DFT results

Formula & Symmetry & Functional & Result \\
\hline
Ag4 Ba3 Zn4 & Immm, No. 71 & DFT (r2SCAN) & C$_{11}$ 46.5 GPa; C$_{12}$ 25.3 GPa; C$_{13}$ 37.0 GPa; C$_{22}$ 58.5 GPa; C$_{23}$ 40.4 GPa; C$_{33}$ 54.3 GPa \\
Pd1 Se3 Te1 & P$\bar{1}$, No. 2 & r²SCAN+rVV10 & C$_{24}$ 2.4 GPa; C$_{25}$ 4.3 GPa; C$_{26}$ 0.7 GPa; C$_{34}$ -1.1 GPa; C$_{35}$ 7.3 GPa; C$_{36}$ 0.8 GPa \\
double perovskite Ba$_2$ZnMoO$_6$ & - & DFT (r2SCAN) & C$_{11}$ 191 GPa; C$_{12}$ 116 GPa; C$_{44}$ 88.8 GPa \\
C2 S1 Y6 & C2/m, No. 12 & DFT (r2SCAN) & C$_{11}$ 90.4 GPa; C$_{12}$ 37.6 GPa; C$_{13}$ 53.4 GPa; C$_{22}$ 143 GPa; C$_{23}$ 32.7 GPa; C$_{33}$ 106 GPa \\
Cr1 Ni1 S4 Ti1 & Imma, No. 74 & DFT (r2SCAN) & C$_{11}$ 156 GPa; C$_{12}$ 66.9 GPa; C$_{13}$ 51.9 GPa; C$_{22}$ 163 GPa; C$_{23}$ 66.7 GPa; C$_{33}$ 114 GPa \\
Ag2 Ru1 V1 & P4/nmm, No. 129 & DFT (r2SCAN) & C$_{11}$ 253 GPa; C$_{12}$ 85.4 GPa; C$_{13}$ 115 GPa; C$_{33}$ 162 GPa; C$_{44}$ 63.6 GPa; C$_{66}$ 61.1 GPa \\
C$_{18}$H$_8$B$_2$N$_4$O$_4$ & P$\bar{1}$, No. 2 & r²SCAN+rVV10 & C$_{24}$ -6.4 GPa; C$_{25}$ -1.1 GPa; C$_{26}$ 2.1 GPa; C$_{34}$ -4.0 GPa; C$_{35}$ 0.4 GPa; C$_{36}$ -3.9 GPa \\
Ta4 Ti1 W3 & Pmmm, No. 47 & DFT (r2SCAN) & C$_{11}$ 359 GPa; C$_{12}$ 162 GPa; C$_{13}$ 165 GPa; C$_{22}$ 351 GPa; C$_{23}$ 172 GPa; C$_{33}$ 344 GPa \\
Cu6 Mn1 Pt2 & C2/m, No. 12 & DFT (r2SCAN) & C$_{11}$ 212 GPa; C$_{12}$ 160 GPa; C$_{13}$ 148 GPa; C$_{22}$ 216 GPa; C$_{23}$ 150 GPa; C$_{33}$ 234 GPa \\
Cd1 Cs1 Gd1 Te3 & Cmcm, No. 63 & r²SCAN+rVV10 & C$_{11}$ 49.8 GPa; C$_{12}$ 13.4 GPa; C$_{13}$ 9.9 GPa; C$_{22}$ 26.2 GPa; C$_{23}$ 9.5 GPa; C$_{33}$ 62.4 GPa \\
Sc3InO & Cmcm & DFT (r2SCAN) & C$_{44}$ 82.8 GPa; C$_{55}$ 71.7 GPa; C$_{66}$ 67.3 GPa \\
Rh6Ir2Pt & C2/m & DFT (r2SCAN) & C$_{11}$ 526 GPa; C$_{12}$ 216 GPa; C$_{13}$ 168 GPa; C$_{22}$ 482 GPa; C$_{23}$ 214 GPa; C$_{33}$ 516 GPa \\